crystal & symmetry & theory & principal component of the electric field gradient at the bismuth site [×10²¹ V/m²] & bismuth electric field gradient (EFG) asymmetry parameter & Bi quadrupolar coupling magnitude [MHz] & highest-frequency Bi NQR line [MHz] & principal component of the electric field gradient at the titanium site [×10²¹ V/m²] & titanium electric field gradient (EFG) asymmetry parameter \\
\hline
BiTiGeO6 & P-31c & r2SCAN & -6.65 & 0.00 & 67.9 & 11.3 & 3.07 & 0.00 \\